Computed values

formula	space group	case	functional	remark	smallest-magnitude principal value of the ³¹P hyperfine tensor [MHz]	median-magnitude eigenvalue of A(³¹P) [MHz]	largest-magnitude principal value of the ³¹P hyperfine tensor [MHz]
zinc-blende InP	F-43m, No. 216	Ga substitutional on P (Ga_{P}), charge +3, spin 1/2, about Cs symmetry, nucleus: P with 4 In at 2.56 to 2.59 Å, 3.21 Å from the atom with the most spin, mean of 2 alike	HSE06 hybrid DFT	this charge is never the stable one; the isotropic part lacks core polarization	86.9	88.7	175
4H-SiC	P63mc, No. 186	Cl–P defect pair (Cl_{C}–P_{Si}), 4H polytype, charge +1, spin 1/2, on the hexagonal site of C and the hexagonal site of Si, about Cs symmetry, nucleus: P with 3 C at 1.81 Å and 3 Si at 2.47 Å, part of the defect, 4.25 Å from the atom with the most spin	HSE06 hybrid DFT	rough, as it's sensitive to the k-mesh; the isotropic part lacks core polarization	6.50	6.52	6.97
3C-GaP	-	Si substitutional on P (Si_{P}), charge 0, spin 1/2, about Cs symmetry, nucleus: P with 4 Ga at 2.36 to 2.39 Å, 3.82 Å from the atom with the most spin, mean of 2 alike	HSE06 hybrid DFT	probably depends on the cell's size; sensitive to the k-mesh; the isotropic part lacks core polarization	3.65	4.43	68.6
β-Si3N4	P63/m	Ge on Si's site next to P on Si's site, charge 0, spin 1/2, about C1 symmetry, nucleus: P with 4 N at 1.57 to 1.67 Å, part of the defect, 3.07 Å from the atom with the most spin	HSE06 hybrid DFT	this charge is never the stable one; the isotropic part lacks core polarization	141	143	196
orthorhombic Si2N2O	Cmc21, No. 36	F–P defect pair (F_{O}–P_{Si}), charge -1, spin 1/2, about C1 symmetry, nucleus: P with 3 N at 1.74 to 2.13 Å and 1 Si at 2.49 Å, part of the defect and with the most spin	HSE06 hybrid DFT	this charge is never the stable one; the isotropic part lacks core polarization	43.1	74.1	607